DFT (PBEsol) predicts that the (11-20) facet of Cu2CaS2 (P-3m1, trigonal) (7.7 Å thick film) has an ionization energy of 4.0 eV.
DFT (r2SCAN) predicts that the (010) facet of LaCO (C2/m, monoclinic) (7.9 Å thick film) has an ionization energy of 4.7 eV.
DFT (r2SCAN) predicts that the (010) facet of ordered Sn0.25Si0.75 (Imm2, orthorhombic) (19.8 Å film with H-terminated surfaces) has an ionization energy of 4.4 eV.
SOGGA gives the (100) facet of Zn2HgMg2Te5 (Imm2, orthorhombic) (4.4 Å thick film) an ionization energy of 5.5 eV.
DFT (PBEsol) predicts that the (10-10) surface of Ga3Al2SbN3As3 (P31m) (15.4 Å film) has an ionization energy of 4.7 eV.
DFT (PBEsol) predicts that the (10-11) surface of Ag2ZrCl6 (R-3) (10.9 Å film) has an ionization energy of 6.8 eV.
DFT (r2SCAN) gives a (11-20) thin film of Sr2AsI (slab thickness of about 9 Å, surface indexed in the ordered cell) an ionization energy of 3.6 eV.
hybrid DFT (HSE06) gives the (100) surface of BeZnS2 (Pna21) (12.4 Å film) an ionization energy of 6.9 eV.
HSE06+D3(BJ) gives a 2D sheet of ordered NiSe1.5S0.5 (C2/m, monoclinic) (thickness 1 layer) an ionization energy of 5.3 eV.
hybrid DFT (HSE06) predicts that a neutral Te antisite on the Sn site in a sheet of Sn2TeSe6 (27-atom supercell) has an ionization energy of 5.9 eV.
DFT (PBEsol) predicts that the (11-20) surface of CdAlAsSe (R3m) (4.1 Å film) has an ionization energy of 5.8 eV.
hybrid DFT (HSE06) gives the (001) surface of IrSbTe (P213) (6.4 Å film) an ionization energy of 5.1 eV.
r²SCAN+rVV10 predicts that a sheet of Hf2S3Se (P21/m) (1 layer) has an ionization energy of 6.3 eV.
DFT (r2SCAN) predicts that the (010) facet of Zn2SrF6 (C2/m, monoclinic) (6.0 Å thick film) has an ionization energy of 7.4 eV.
vdW-DF3-opt1 predicts that the (100) facet of MgSeO4 (I-4, tetragonal) (13.5 Å thick film) has an ionization energy of 8.6 eV.
DFT-LDA predicts that the (001) facet of ordered In0.5Al0.5Se (C2/c, monoclinic) (22.1 Å thick film) has an ionization energy of 5.0 eV.
r²SCAN+SOC gives the (100) surface of HfZrN2O (I4mm) (6.0 Å film) an ionization energy of 4.8 eV.
DFT (PBEsol) predicts that the (110) facet of Ga2MnO4 (C2/m, monoclinic) (5.7 Å thick film) (remark: not the ground state) has an ionization energy of 4.2 eV.
sX-LDA predicts that the (010) facet of Sc2SbBi (Pbcm, orthorhombic) (3.6 Å thick film) (remark: doubtful: this k-mesh is coarse for a metal) has an ionization energy of 5.3 eV.
r²SCAN+rVV10 predicts that a 2D sheet of Ga2Mg2S2Se3 (P-3m1, trigonal) (2-layer slab) has an ionization energy of 5.1 eV.
DFT (PBEsol) gives a 2D sheet of ZrBrCl an ionization energy of 4.4 eV.
HSEsol gives the (101) surface of Au2ZnAt4 (I-42m) (5.7 Å film) an ionization energy of 5.8 eV.
DFT (r2SCAN) predicts that the (100) facet of PtCs2F4Cl2 (I4/mmm, tetragonal) (10.4 Å thick film) has an ionization energy of 7.0 eV.
HSE12s predicts that a neutral vacant Sn site in a sheet of SnCu2Cl6 (36-atom supercell) has an ionization energy of 6.5 eV.